Computed values

TiTa2W3 [P4/mmm] was studied in DFT-HSE06, where its density of states within about 0.2 eV of the Fermi energy equals 0.845 states/eV per atom.

Within PBEsol+D3(BJ), La3O2S [P-3m1] is found to have a density of states within about 0.2 eV of the Fermi energy of 0.411 states/eV per atom.

CdSnGe2P4 [I-4] was studied in TPSS, where its density of states within about 0.2 eV of the Fermi energy equals 0.311 states/eV per atom.

Within r2SCAN+D3(BJ), Hf3S2SeTe3 [R3] (biaxially strained by -3% in the (0001) plane, cell otherwise fixed) is found to have a density of states within about 0.2 eV of the Fermi energy of 0.215 states/eV per atom, an energy difference ΔE with respect to the unstrained lattice of 18.84 meV/atom and an average of the two in-plane principal stresses (tension taken as positive) of -3.947 GPa.